DFT results

Q: What does r2SCAN+rVV10 give for TiP-type HfAs (P63/mmc)?
A: The bulk elastic modulus is 139 GPa.

Q: What does r2SCAN+rVV10 give for the (001) surface of Ta3NbSe2 (P4mm)?
A: The E_surf is 0.3 J/m2.

Task: estimate the r2SCAN result for scheelite zirconium germanate.
Answer: a-axis lattice thermal conductivity at 300 K (r2SCAN, phonon BTE) 15.13 W m⁻¹ K⁻¹, r2SCAN lattice thermal conductivity κL in the b direction at 300 K from the phonon Boltzmann equation 15.13 W m⁻¹ K⁻¹, c-axis lattice thermal conductivity at 300 K from the Boltzmann transport equation with r2SCAN 9.51 W m⁻¹ K⁻¹, mean free path above which phonons carry half of the heat at 300 K (Boltzmann transport, r²SCAN) 33.5 nm, direction-averaged phonon thermal conductivity of the isotopically pure crystal at 300 K from the Boltzmann transport equation with r2SCAN 13.56 W m⁻¹ K⁻¹ and 4-phonon to total scattering rate ratio for heat-carrying modes (phonon BTE, r2SCAN, 300 K) 2.1 %

Task: estimate the r2SCAN+rVV10 result for La3ZnSi2 (Pnma).
Answer: shear elastic modulus 32 GPa and modulus of elasticity 80 GPa